Crystal  Symmetry  System  Method  Remark  Result
C20H20S2  P-1  pressurized to 2 GPa  HSE06+D3  doubtful  mean electron effective mass 2.28 m_e
Cd1 Ni1 Pd1 Sc1  P4/nmm  -  PET-OMat-S (machine-learned potential)  -  energy relative to the F-43m order 14.06 meV/atom